formula, space group, method, remark, longitudinal speed of sound in a polycrystal [km/s], transverse speed of sound in a polycrystal [km/s], elastic Debye temperature [K]
PtAg3, Pm-3m, r²SCAN, -, 3.811, 1.729, 227.4
tetragonal MnIrCoAl, P4/nmm, r²SCAN, -, 5.340, 3.005, 424.5
cubic Co7Au, Fm-3m, BEEF-vdW, doubtful: the cell is unstable against strain in DFT, 5.109, 2.668, 387.8
PdCu4Sn, F-43m, MACE-MPA-0 (machine-learned potential), -, 4.006, 1.885, 261.5